We ran DFT (r2SCAN) on a neutral N vacancy in Na6WN4 (P42/nmc) and found that its change of the net moment by a vacancy is 1 μB.
When a neutral O-site vacancy in Hf2Gd2O7 (Fd-3m) is calculated with DFT (r2SCAN), the change of the net moment by a vacancy is 0.00 μB.
When a neutral N-site vacancy in HfCaN2 (P63/mmc) is calculated with DFT (r2SCAN), the change of the net moment by a vacancy is 0.00 μB.
We ran DFT (r2SCAN) on a neutral N-site vacancy in InSc4N3 (P63/mmc) and found that its change of the net moment by a vacancy is 0.00 μB.
We ran DFT (r2SCAN) on a neutral Ni-site vacancy in Sn6Al3PtPd5Ni3Hf9Li3 (Cm) and found that its change of the net moment by a vacancy is 0.00 μB.
We ran DFT (r2SCAN) on a neutral Ba-site vacancy in PtBaSi3 (I4mm) and found that its change of the net moment by a vacancy is 0.00 μB.
When a neutral Ho vacancy in HoIrSb (P-62m) is calculated with DFT (r2SCAN) (remark: 4f moments left out), the change of the net moment by a vacancy is 0.00 μB.
When a neutral Si-site vacancy in VSiO3 (C2/c) is calculated with DFT (r2SCAN), the change of the net moment by a vacancy is 1.15 μB.
We ran DFT (r2SCAN) on a neutral Cd-site vacancy in ordered Hg0.25Cd0.75O (Cmmm) and found that its change of the net moment by a vacancy is 0.00 μB.
We ran DFT (r2SCAN) on a neutral Fe vacancy in FeIr2Be (Fm-3m) and found that its change of the net moment by a vacancy is -6.53 μB.
We ran DFT (r2SCAN) on a neutral N-site vacancy in Zr3HfMg2Li4N8 (R-3m) and found that its change of the net moment by a vacancy is 0.00 μB.
We ran DFT (r2SCAN) on a neutral N vacancy in MgZr3N (Pm-3m) and found that its change of the net moment by a vacancy is 0.00 μB.
We ran r²SCAN+rVV10 on a neutral O vacancy in KBaPdTaO6 (P63mc) and found that its change of the net moment by a vacancy is 0.00 μB.
When a neutral Ir-site vacancy in Al18Ir19Si24 (I4/mmm) is calculated with DFT (r2SCAN), the change of the net moment by a vacancy is 0.00 μB.
When a neutral Cu-site vacancy in CuKS (Pnma) is calculated with DFT (r2SCAN), the change of the net moment by a vacancy is 0.89 μB.
When a neutral Ag-site vacancy in VAgCs2TeS3 (Cc) is calculated with DFT (r2SCAN), the change of the net moment by a vacancy is 1 μB.